When an (010)-oriented 180° domain boundary in polar orthorhombic Hf0.929La0.036Ta0.036O2, space group Pca2_1 (tetragonal distortion of opposite sign in the two domains, polar layers at the same height, Pbca locally, 1 random configuration, cell size 168 sites) is calculated with PBEsol on r2SCAN+rVV10 geometries (remark: not checked against measurements; its three steps pass no Ta), the mean barrier for the wall to move one step, held flat (with oxygen crossing the cation plane) is 280 mJ/m².

When the gas-phase reaction GeCl3(NH2) → GeCl2(NH2) + Cl is calculated with PBE0-D3(BJ), the d(Ge-Cl) to the leaving ligand in the reactant is 2.138 Å, the overall Wiberg-Mayer bond order between the leaving ligand and the rest of the complex is 0.84, the relaxed force constant (1/compliance constant) of the scissile bond is 249 N/m, the q_Bader(LG), reactant (LG = leaving group) is -0.54 e and the vertical bond dissociation energy, electronic energy only is 381 kJ/mol.

We ran r2SCAN + a Boltzmann size-effect model on Pd5Sr (P6/mmm) ((10-11) single crystal, in-plane transport perpendicular to [-12-10], fully diffuse surface scattering (p = 0)) (remark: not checked against measurements; its bulk resistivity comes from a calculation that missed its lab check) and found that its electrical resistivity as a 5 nm thin film at 295 K is 35.3 μΩ-cm, its electrical resistivity as a 10 nm thin film at 295 K is 27.3 μΩ-cm and its electrical resistivity as a 20 nm thin film at 295 K is 23.3 μΩ-cm.

When thermal-mode ALD of MoSi2, step 1 Mo(C6H6)2, step 2 SiHCl3, step 3 H2, on the Si-terminated tetragonal MoSi2(112) growth surface (doses: 10 Pa for 2 s then 100 Pa for 10 s then 100 Pa for 10 s, with 5 s purges) is calculated with a mean-field microkinetic model on RPBE//rev-vdW-DF2 (worse than guessing on published processes) (remark: this model missed its lab check; the model has no sink for the precursor's carbon, so any that stays limits growth; some by-products' volatility is assumed; no growth of MoSi2; that may be false, as this functional puts deposition too far uphill), the net Mo GPC at 100 °C is 0.00 atoms/nm², the net Si GPC at 100 °C is 0.00 atoms/nm², the net Mo GPC at 200 °C is 0.00 atoms/nm², the net Si GPC at 200 °C is 0.00 atoms/nm², the net Mo GPC at 300 °C is 0.00 atoms/nm² and the net Si GPC at 300 °C is 0.00 atoms/nm².

When N2 surface species on an WSi2(112) slab (tetragonal, Si-terminated) is calculated with optB88-vdW//rev-vdW-DF2 (remark: the same calculation in rev-vdW-DF2 missed its lab check), the Ead (negative = bound) is -0.16 eV and the ΔE_form (ref. NH3(g) and H2(g)) is 1.38 eV.

When the reaction Mo(CO)6 → Mo(CO)5* + CO on a-Si2N2O (NH2: 1.7 nm⁻², OH: 3.4 nm⁻², NH: 3.4 nm⁻²) (at a gas pressure of 10 Pa, in a 1.18 nm² simulation cell) is calculated with transition-state theory on r2SCAN+rVV10 (remark: this method missed its lab check on sticking probabilities; its edge-sharing tetrahedra may be unusually reactive; one patch of a glass that a learned potential made; the slab has a lower form), the base-10 logarithm of the per-site net rate in s⁻¹ at 150 °C, assuming no competing reactions is -7.5, the base-10 logarithm of the per-site net rate in s⁻¹ at 250 °C, assuming no competing reactions is -6.0, the base-10 logarithm of the per-site net rate in s⁻¹ at 350 °C, assuming no competing reactions is -5.0 and the base-10 logarithm of the per-site net rate in s⁻¹ at 450 °C, assuming no competing reactions is -4.3.

When oxygen vacancy (V_O) in amorphous gallium zinc oxide with Ga:Zn = 5:1 (Δμ = 0 relative to ½O2, EF = CBM, sample 4 with 174 atoms) is calculated with HSE06 (relaxed in HSE06) (remark: a learned potential made the glass; not checked against measurements), the sum of the lowest formation energy and the long-range migration barrier, charge +2 is 5.36 eV.

We ran r2SCAN+rVV10 on one NH3 molecule in amorphous SiO2 network averaging 1/6 OH group per Si atom (model stoichiometry Si36O75H6) (at the saddle point of the hop through one cell's limiting aperture, a ring window of 10 Si and 10 O atoms, centered 2.37 Å from the closest atom of the undeformed glass, nearest contact H–O 1.88 Å) (remark: the glass is a bond-switching model; a lower path may be missing) and found that its guest harm. vib. freq. (7th highest, glass fixed) is 460 1/cm, its guest harm. vib. freq. (8th highest, glass fixed) is 340 1/cm, its guest harm. vib. freq. (9th highest, glass fixed) is 310 1/cm, its guest harm. vib. freq. (10th highest, glass fixed) is 240 1/cm and its guest harm. vib. freq. (11th highest, glass fixed) is 190 1/cm.

When ruthenium atoms randomly occupying silicon lattice sites in Ru2Si (Pnma) (19% of Si sites, equivalent to 6.2 per 100 total lattice sites) is calculated with r2SCAN on PBEsol geometries, the density of states at the Fermi level is 0.70 states/(eV atom).

We ran RPBE on V_Ni migration along the CsCl-type NiAl Σ3(111)[1-10] STGB (remark: not checked against measurements) and found that its point-defect segregation energy from bulk NiAl (negative if exothermic) is -0.19 eV.

When the surface reaction CNH_ads → NH_ads + C_ads over Mo(321) is calculated with rev-vdW-DF2 (remark: this method missed its lab check), the energy barrier for the surface reaction from the adsorbed initial state is 0.77 eV.

We ran ωB97X-D3(BJ) on the gas-phase silylation AlH(CH3)2 + Si2H6 → Al(SiH3)(CH3)2 + SiH4 and found that its newly formed Al–Si bond distance in product 1 is 2.45 Å, its Al–Si Mayer bond order in the first product (new bond) is 0.90, its net atomic charge of Al in the first product by Hirshfeld partitioning is 0.51 e, its length of the newly formed Si–H bond in the second product is 1.48 Å, its BO_Mayer(Si–H) of the new bond in product 2 is 0.96 and its Si Hirshfeld charge (product 2) is 0.29 e.